Crystal & Space group & System & Method & Remark & Result \\
\hline
B1 magnesium oxide & - & Pd_Mg, overall spin moment 1 μB when the defect charge is -1, 0 μB when it is -2 & r2SCAN & this method missed its lab check & double acceptor level (-/2-) above Ev 5.07 eV; double acceptor level (-/2-) below Ec 0.63 eV \\
4H-silicon carbide & P63mc & pair made of the fluorine interstitial and a vanadium atom occupying a silicon lattice site, lowest-energy configuration for each charge state & HSE06 & not checked against measurements & acceptor level (0/-) above Ev 1.36 eV; pressure dependence of the (0/-1) level above EV, d(ET − EV)/dP 12 meV/GPa; d[EC − ε(0/-1)]/dP -10 meV/GPa \\
ordered Hf0.5Zr0.5O2 & P-1 & Cr_i, alloy with ordered site occupancies & r2SCAN with HSE06 band edges & a lower state may be missing; less sure for a partly filled d or f shell; the host's gap may be too narrow & double donor level (2+/+) above Ev 3.47 eV; double donor level (2+/+) below Ec 1.90 eV \\
monoclinic hafnium oxide & P21/c & H_i–Si_Hf pair, overall spin moment 0 μB when the defect charge is +1, 1 μB when it is 0 & HSE06 & one charge is never the lowest (negative U) & donor level (+/0) above Ev 4.56 eV; donor level (+/0) below Ec 1.16 eV \\
diamond cubic Si & Fd-3m & Sb on Si's site next to Te on Si's site, net spin 1 μB at charge +2 and 0 μB at charge +1 & HSE06 & it has rearranged away from the named sites; the pair isn't bound at some charges & double donor level (2+/+) above Ev 0.24 eV; double donor level (2+/+) below Ec 0.90 eV \\